First-principles data

We ran LDA on an indium substitutional on scandium (InSc) in SnScTe (P4/nmm) (1 of 8 replaced) and found that its N(E) within ~0.4 eV of EF is 0.557 states/eV per atom.